Simulation summary

Sn2BiSb2 in R-3m, No. 166
functional: r²SCAN+rVV10
elastic constant C11: 90.5 GPa
elastic constant C12: 32.6 GPa
elastic constant C13: 45.8 GPa
elastic constant C33: 76.3 GPa
elastic constant C44: 43.2 GPa
elastic constant C14: -22.6 GPa